Calculated properties

| Crystal | Space group | Theory | Result |
|---|---|---|---|
| KH7C3O3 | C2/m | r2SCAN+rVV10 | electron mass (along b) 0.63 m_e; electron mass (along a) 0.73 m_e; electron mass (normal to the ab plane) 5.9 m_e |
| C24H23NO5S | #1 | r2SCAN+rVV10 | electron mass (at 2° from c) 2.6 m_e; electron mass (at 2° from the normal to the bc plane) 28 m_e |
| Na2LiSbCl6 | #146 | r2SCAN+rVV10 | electron mass (in the ab plane) 4.4 m_e; electron mass (along c) 1.1 m_e |
| Pb2SeI2 | #166 | r2SCAN+rVV10 | electron mass (in the ab plane) 0.24 m_e; electron mass (along c) 0.88 m_e |
| NaNF | #14 | DFT (r2SCAN) | electron mass (along c) 1.7 m_e; electron mass (along b) 4.0 m_e |
| TlCu2Br2Cl | Cmcm | r2SCAN+rVV10 | electron mass (along a) 0.50 m_e; electron mass (along c) 0.73 m_e; electron mass (along b) 0.74 m_e |
| LiCeOTe | P4/nmm | DFT (r2SCAN) | electron mass (in the ab plane) 4.3 m_e |
| Na3TlAs2 | #72 | r2SCAN+rVV10 | electron mass (along a) 0.21 m_e; electron mass (along b) 0.22 m_e; electron mass (along c) 0.25 m_e |
| CsTl2AgBr4 | #63 | r2SCAN+rVV10 | electron mass (along c) 0.45 m_e; electron mass (along a) 0.60 m_e; electron mass (along b) 31 m_e |
| CrSbSe | P21/c | DFT (r2SCAN) | electron mass (along a) 0.57 m_e; electron mass (normal to the ab plane) 1.4 m_e; electron mass (along b) 3.0 m_e |
| ZnAlAsSe | #160 | DFT (r2SCAN) | electron mass (in the ab plane) 0.16 m_e; electron mass (along c) 0.14 m_e |
| Na2Y3AgSe6 | C2/m | r2SCAN+rVV10 | electron mass (at 2° from a) 0.54 m_e; electron mass (along b) 0.56 m_e; electron mass (at 2° from the normal to the ab plane) 0.76 m_e |
| Nb2Pd3Se8 | #55 | DFT (r2SCAN) | electron mass (along a) 0.46 m_e; electron mass (along c) 0.64 m_e; electron mass (along b) 1.1 m_e |
| Ce2PuN4 | Pbam | DFT (r2SCAN) | electron mass (along c) 2.8 m_e; electron mass (along a) 14 m_e; electron mass (along b) 49 m_e |
| C13H10Br2FNO | P-1 | r2SCAN+rVV10 | electron mass (at 6° from [01−1]) 1.9 m_e; electron mass (at 19° from [111]) 2.8 m_e; electron mass (at 13° from the normal to the bc plane) 9.0 m_e |
| PbAtF | #129 | r2SCAN+rVV10 | electron mass (in the ab plane) 0.27 m_e; electron mass (along c) 1.3 m_e |
| (ClF2)(AsF6) | #15 | r2SCAN+rVV10 | electron mass (along b) 4.2 m_e; electron mass (at 13° from c) 7.7 m_e; electron mass (at 13° from the normal to the bc plane) 30 m_e |
| stannite-type Cu2FeSnSe4 | - | DFT (r2SCAN) | electron mass (in the ab plane) 0.49 m_e; electron mass (along c) 7.8 m_e |
| Tl3Pm2AcTe6 | #12 | r2SCAN+rVV10 | electron mass (at 3° from a) 0.37 m_e; electron mass (along b) 0.55 m_e; electron mass (at 3° from the normal to the ab plane) 1.9 m_e |
| Rb3Ba2RuO6 | C2/m | DFT (r2SCAN) | electron mass (along a) 2.8 m_e |
| Ca2AlF7 | Pnma | DFT (r2SCAN) | electron mass (along a) 0.59 m_e; electron mass (along c) 0.62 m_e; electron mass (along b) 0.65 m_e |
| Na3CeNp2Se6 | #12 | r2SCAN+rVV10 | electron mass (along b) 0.45 m_e; electron mass (at 6° from the normal to the bc plane) 0.68 m_e; electron mass (at 6° from c) 0.74 m_e |
| Ba2Mg12Ge7 | P-3 | DFT (r2SCAN) | electron mass (in the ab plane) 0.68 m_e; electron mass (along c) 0.40 m_e |
| SbPS | #1 | r2SCAN+rVV10 | electron mass (at 9° from b) 0.19 m_e; electron mass (at 29° from [10−1]) 0.63 m_e; electron mass (at 14° from [111]) 1.2 m_e |